DFT results

WS2 (0001) with a LaS (100) overlayer | r2SCAN+rVV10 with HSE06 band edges (remark: this method failed a lab check: a barrier's change between two metals on one substrate) | Φ_Bn 0.418 eV | Φ_Bp 1.09 eV
HoTe (100) on top of rhombohedral CuAlO2 (11-20) | r2SCAN+rVV10 (remark: this method failed a lab check: work of separation) | work of separation W_sep 0.944 J/m²
film of Ag (111) on LaGaO3 (120) | r2SCAN+rVV10 (remark: this method failed a lab check: a work of adhesion's change between two substrates) | work of separation W_sep 0.790 J/m² | metal–substrate work of adhesion W_a (not exceeding 2σ_metal) 0.788 J/m² | contact angle (CA) 111 °
Ca4Sb2O (001) with a Mo5Si3 (100) overlayer | r2SCAN+rVV10 with HSE06 band edges (remark: this method failed a lab check: a barrier's change between two metals on one substrate) | Φ_Bn 0.761 eV | Φ_Bp 0.603 eV
RbErS2 (0001) on top of cubic ZrO2 (111) | r2SCAN+rVV10 | work of separation W_sep 0.190 J/m² | shortest distance across the interface 3.02 Å | interface dipole -1.11 eV
Rh(001) on YAlO3(100) (orthorhombic perovskite structure) | r2SCAN+rVV10 | metal–substrate distance 1.85 Å
SrBi2Ta2O9 (100) on top of c-BN (100) | r2SCAN+rVV10 | work of separation W_sep 3.72 J/m² | shortest distance across the interface 1.43 Å | interface dipole -2.23 eV
TaAs (No. 109) | DFT (r2SCAN) | incompressibility 188 GPa
VN (100) on top of RbHoS2 (10-14), lattice match 2 | r2SCAN+rVV10 | shortest distance across the interface 2.30 Å | interface dipole 0.662 eV
P4/nmm CaHCl(001) on I41/amd TiO2(112) | r2SCAN+rVV10 with HSE06 band edges | VBM of the film relative to the substrate 1.34 eV | CBM of the film relative to the substrate 2.67 eV
Hf3Ge (110) on top of PrNbO4 (010) | r2SCAN+rVV10 (remark: this method failed a lab check: work of separation) | work of separation W_sep 2.26 J/m²
Ni2HfSb (P63/mmc) | DFT (r2SCAN) (remark: with spin-orbit coupling) | E_hull (compound itself excluded from the hull) 54 meV/atom
BaMg2Bi2 (0001) on top of hexagonal CdS (0001)A | r2SCAN+rVV10 | work of separation W_sep 0.967 J/m² | shortest distance across the interface 2.60 Å | interface dipole -0.654 eV
MoP (10-10) on top of monoclinic HfZrO4 (001) [ferroelectric hafnia (100)], lattice match 2 | r2SCAN+rVV10 | shortest distance across the interface 1.67 Å | interface dipole 0.897 eV
MoB (001) on top of Cu (111), lattice match 2 | r2SCAN+rVV10 | work of separation W_sep 4.03 J/m² | shortest distance across the interface 2.10 Å | ΔΦ (film relative to the substrate) -0.254 eV
Sc4Al2O (No. 139) | DFT (r2SCAN) | calculated band gap 0.0 eV
AlP (111)A with a LaNbO4 (22-1) overlayer, lattice match 2 | r2SCAN+rVV10 with HSE06 band edges | VBM of the film relative to the substrate -2.87 eV | CBM of the film relative to the substrate 0.121 eV
CuAl (10-1) on top of Mg (10-10) | r2SCAN+rVV10 | work of separation W_sep 1.79 J/m² | shortest distance across the interface 2.56 Å | ΔΦ (film relative to the substrate) 0.934 eV
KMgF3 (100) with a cubic GaN (100) overlayer, lattice match 2 | r2SCAN+rVV10 with HSE06 band edges | VBM of the film relative to the substrate 3.68 eV | CBM of the film relative to the substrate -3.12 eV
amorphous HfO2–GaNb interface | DFT (r2SCAN) (remark: a learned potential made the glass; this method failed a lab check: effective work function on HfO₂) | metal gate effective work function 4.05 eV
PtSi (100) on top of BaZrO3 (100), lattice match 2 | r2SCAN+rVV10 (remark: this method failed a lab check: work of separation) | work of separation W_sep 1.98 J/m²
Zr2InN (0001) on top of ScAl3C3 (0001) | r2SCAN+rVV10 (remark: this method failed a lab check: work of separation) | work of separation W_sep 1.66 J/m²
Cs3Rb(SeO3)2 (No. 164) | r2SCAN+rVV10 | magnetic moment 0.0 μB/atom
Te2O5 (100) with an AgLaOS (001) overlayer | r2SCAN+rVV10 with HSE06 band edges | VBM of the film relative to the substrate 1.68 eV | CBM of the film relative to the substrate 0.743 eV